compound & space group & system & functional & remark & work function [eV] & experiment \\
\hline
Hg & P6_3/mmc & (0001) slab, 13.3 Å film & DFT-PBEsol & doubtful & 4.61 & Hg (solid, R-3m): work function = 4.49 eV (83 to 234 K, photoelectric threshold) \\
CrAl & P4/nmm & (100) slab, 11.9 Å film & hybrid DFT (HSE06) & - & 4.21 & - \\
TaRuAu & I4mm & (110) slab, 4.7 Å film & WC & - & 4.91 & - \\
Ca3AuIn3Ge2 & P-62m & (10-10) slab, 19.0 Å film & r²SCAN+SOC & - & 3.18 & - \\
orthorhombic MnNiGe & Pnma & (010) slab, 3.6 Å film & hybrid DFT (HSE06) & - & 4.58 & - \\
Co2WSi2 & I4/mmm & (100) slab, 7.0 Å film & hybrid DFT (HSE06) & - & 5.11 & - \\
LuPdAl & P-62m & (10-10) slab, 18.6 Å film & r²SCAN+rVV10 & - & 3.47 & - \\
HfZrS2Te2 & C2/m & 2D sheet, 3 layers & r²SCAN+D3(BJ) & - & 5.08 & - \\
La3Ta2N6 & I4/mmm & (101) surface, 4.0 Å film & DFT (r2SCAN) & - & 2.52 & - \\
Cu3InSe4 & I-42m & (100) slab, 14.0 Å film & r²SCAN+D4 & - & 5.18 & - \\
TiPd2In & Fm-3m & (110) slab, 9.0 Å film & HISS+SOC & - & 4.19 & - \\
Rh5Pd & P4/mmm & (110) slab, 3.8 Å film & vdW-DF & - & 4.94 & - \\
Hf4SiP & P4/mcc & (101) slab, 8.1 Å film & r²SCAN+SOC & - & 3.40 & - \\
BaPd2Ge & R-3m & (11-20) slab, 8.7 Å film & rMS-RPBEl & - & 3.00 & - \\
LaPtGe3 & I4mm & (100) slab, 4.5 Å film & WC & - & 4.27 & - \\
ZrCu2Ga & P6_3/mmc & (10-10) slab, 3.6 Å film & DFT-PBEsol & - & 3.83 & - \\